DFT results

* Ba$_3$Al$_2$Se$_6$ (C2/c), (11$\bar{1}$)-oriented surface, outermost layer Se, subsurface Ba, from the bulk band edges: HSE06 EA 1.89 eV